Calculated properties

Task: estimate the DFT-r2SCAN result for an O atom (bonded to 2 Ga and 2 Zn; 3.20 Å from the defect) at an O vacancy (charge 0; the missing O was bonded to 2 In, 1 Ga and 1 Zn; nearest metals Zn at 1.5 Å, In at 1.9 Å, Ga at 2.1 Å, In at 3.0 Å and Ga at 3.6 Å) in a-InGaZnO$_4$ obtained at a quenching rate of 3 K ps⁻¹ (remark: not checked against measurements; a learned potential made the glass; includes a lasting rearrangement of the glass; with the core hole its sign may differ).
Answer: initial-state O 1s core-level binding energy shift relative to the O average in the defect-free film 0.85 eV and O 1s binding energy shift in the initial-state approximation, relative to the same atom without the defect 0.24 eV

Q: What does DFT-r2SCAN give for an O atom (bonded to 1 Ga and 2 Zn; to 1 Ga and 3 Zn without the defect; 2.89 Å from the defect) at interstitial H (charge -1; as a hydroxyl; nearest metals Zn at 2.3 Å, Zn at 2.4 Å, Ga at 2.4 Å, Zn at 2.7 Å and Zn at 2.9 Å) in amorphous indium gallium zinc oxide with an atomic ratio of In:Ga:Zn = 1:3:6 (remark: not checked against measurements; a learned potential made the glass; metals trap two of the electrons, and in HSE06 such forms are almost never as stable as charge +1; without the cell's charged background, about 0.2 eV higher per unit of positive charge; with the core hole its sign may differ)?
A: The initial-state O 1s core-level binding energy shift relative to the O average in the defect-free film is 0.28 eV and the O 1s binding energy shift in the initial-state approximation, relative to the same atom without the defect is -0.24 eV.